Calculated properties

amorphous InGaZnO4 (cooled at 270 K/ps), random O atom, defect-free
functional: r2SCAN with a full core hole
remark: such values missed their lab check; a learned potential made the glass
E_centroid (O K-edge XAS, 528–548 eV, 1 eV broadening, calibrated to expt. ZnO peak, avg. of the 5 sites bonded to 3 In + 1 Zn): 538.20 eV
E_centroid (O K-edge XAS, 528–548 eV, 1 eV broadening, calibrated to expt. ZnO peak, avg. of the 5 sites bonded to 1 In + 2 Ga): 538.56 eV
E_centroid (O K-edge XAS, 528–548 eV, 1 eV broadening, calibrated to expt. ZnO peak, avg. of the 6 sites bonded to 1 In + 1 Ga + 1 Zn): 538.52 eV
E_centroid (O K-edge XAS, 528–548 eV, 1 eV broadening, calibrated to expt. ZnO peak, avg. of the 7 sites bonded to 1 In + 1 Ga + 2 Zn): 538.57 eV
E_centroid (O K-edge XAS, 528–548 eV, 1 eV broadening, calibrated to expt. ZnO peak, avg. of the 5 sites bonded to 1 In + 3 Zn): 538.53 eV